When KHoS$_{2}$ (10$\bar{1}$4) (R$\bar{3}$m) covered by BeO (10$\bar{1}$0) (P6$_{3}$mc) is calculated with r²SCAN+rVV10, the work per unit area to separate the interface into two free surfaces is 1.17 J/m^2, the smallest cross-interface atomic separation is 2.28 angstrom and the dipole-induced potential shift at the interface is 0.797 eV. We ran r²SCAN+rVV10 on ScAlN$_{2}$ (110) (Pmc2$_{1}$) [wurtzite (10-10)] covered by AlAs (110) (F$\bar{4}$3m) and found that its work per unit area to separate the interface into two free surfaces is 1.26 J/m^2, its smallest cross-interface atomic separation is 1.88 angstrom and its dipole-induced potential shift at the interface is 2.02 eV.